Simulation summary

Zn₂MnO₄ (space group #55) / r2SCAN / site magnetic moment (max.) 2.53 Bohr magnetons / saturation magnetization 0.00 T / energy of the lowest non-ferromagnetic order relative to the ferromagnetic state -2 meV per magnetic atom
Mn₈CoNi₉Al₁₈ (space group #12) / r2SCAN / theoretical density 5.56 g/cm³ / ΔE vs. competing phases 23 meV atom⁻¹ / cohesion energy 4.30 eV atom⁻¹ / electronic density of states at the Fermi level N(EF) 0.46 per eV per atom
NaTa₃N₅ (space group #63), (0 4 3) facet / r2SCAN / E_surf 1.17 J m-2
HfTaPd6 (space group P4/mmm), (113) surface / r2SCAN / E_surf 2.05 J m-2
HgP2 (space group P63/mmc) / r2SCAN / energy of the lowest opposite-spin conduction state above the conduction band minimum 0.00 eV / vertical energy gap from the conduction band edge to the next band up 0.88 eV / minimum splitting between the top two valence bands near the VBM 0.55 eV / mh* along the lightest direction 0.16 m_e / maximum eigenvalue of the hole effective-mass tensor 0.31 m_e / magnitude of the exchange splitting of the valence band edge 0.00 eV
Ga₈P₈TeSe₃₁ (space group #1) / optB86b-vdW / magnetization M 0.00 Bohr magnetons per atom
MgPt₃ (space group #221) / revTPSS / theoretical density 16.92 g/cm³ / electronic density of states at the Fermi level N(EF) 0.91 per eV per atom
Tc2Co3Ga (space group Cmmm) / r2SCAN / E_form of the lowest-energy stoichiometric antisite pair 0.18 eV
Bi3In5Se12 (space group Ia-3d) / r2SCAN+rVV10 / cell volume per atom 27.9 Å3/atom
Ti₅Si₂Sb (space group #140) / PBEsol / theoretical density 5.38 g/cm³ / ΔE vs. competing phases 10 meV atom⁻¹ / electronic density of states at the Fermi level N(EF) 0.95 per eV per atom
EuCu (space group #62) / r2SCAN / G-modulus 18 GPa / elastic modulus (E) 46 GPa
Ba₇GeTa₁₆O₄₈ (space group #157) / PBEsol / bulk modulus B0 83 GPa
Zr₂TcIn (space group #225), (1 1 0) facet / RPBE / adsorption energy of atomic nitrogen at the GGA-RPBE level -2.10 eV
GdBiTe₃ (space group #160) / r2SCAN+rVV10 / cell volume per atom 35.0 Å3/atom
Sr₈Cu₇ZnF₃₂ (space group #71) / r2SCAN+U / theoretical band gap with SOC 3.45 eV
SrBi₂Te₄ (space group #166) / HSE06 / theoretical minimum direct band gap 1.12 eV
KInO₂ (space group #166) / r2SCAN / magnetization M 0.00 Bohr magnetons per atom
Sr2LuNbO6 (space group P21/c) / r2SCAN / theoretical minimum direct band gap 3.63 eV
Al₂GeSe (space group #115) / G0W0@r2SCAN / theoretical G₀W₀ quasiparticle band gap 1.49 eV
Sr₂MoO₄ (space group #64) / r2SCAN+U / theoretical density 5.49 g/cm³ / ΔE vs. competing phases -6 meV atom⁻¹
ZnScCrS₄ (space group #74) / HSE06 / theoretical bandgap 2.03 eV
LiSc₄Pt₃ (space group #139), (1 1 4) facet / r2SCAN / E_surf 1.36 J m-2
Sn₂O₃ (space group #14) / HSE06 / theoretical minimum direct band gap 2.66 eV / theoretical band gap with SOC 2.63 eV / theoretical density 6.18 g/cm³ / ΔE vs. competing phases 10 meV atom⁻¹
Fe₅₃Ni (space group #155) / r2SCAN / magnetization M 2.72 Bohr magnetons per atom